DFT results

| compound | space group | case | theory | volume [A^3/atom] |
|---|---|---|---|---|
| Al3NPAs | Imm2 | under 2.5 GPa pressure | r2SCAN-L | 16.6 |
| Ga3AlRu4 | Im-3m | - | PBEsol | 13.3 |